DFT results

Formula & Symmetry & System & Theory & Remark & Result \\
\hline
ordered W$_{0.25}$Mo$_{0.75}$S$_{1.25}$Se$_{0.75}$ & Pm & - & LAK & doubtful: it includes the strain energy of another functional's geometry & formation energy -0.8 eV per atom \\
(010) ordered WGe$_{0.5}$Si$_{1.5}$ surface & Amm2 & 9.2 Å thick film & PW91 & doubtful: it includes the strain energy of another functional's geometry & surface energy 2.0 J/m² \\
IrCo$_2$Pt$_3$ & P$\bar{3}$m1 & - & MACE-MPA-0 (machine-learned potential) & - & bulk modulus 264 GPa \\
SrMg2N2 & P-3m1 & (11-20) surface, 7.3 Å film & DFT (PBE) & - & mean distance to the nearest neighbour 2.187 Å; distance between the film's outermost nuclei 5.544 Å; shortest distance between two atoms 2.075 Å \\
LaRh$_3$B$_2$ & P6/mmm & - & SCAN & - & density of states within about 0.4 eV of the Fermi level 0.401 states/eV per atom \\
Ta$_6$S$_6$AsSe$_5$ & Cm & two dopants in close proximity & r2SCAN+D3(BJ)-ATM & - & density of states within about 0.4 eV of the Fermi level 0.602 states/eV per atom; interaction energy of the pair (negative for attraction) -0.365 eV \\
ordered ZnTe$_{0.25}$S$_{0.75}$ & P$\bar{4}$3m & - & MACE-MPA-0+D3(BJ) (machine-learned potential) & - & volume 22 Å³ per atom \\
(100) Si$_2$CGe surface & Pmn2$_1$ & 6.8 Å thick film & PET-OMat-S (machine-learned potential) & - & surface energy 1.1 J/m² \\